DFT results

Task: estimate the r²SCAN+rVV10 result for O1-lithium titanium disulfide.
Answer: EFG asymmetry parameter η at Ti 0.00 and magnitude of the ⁴⁹Ti quadrupolar coupling eQV_zz/h 13.67 MHz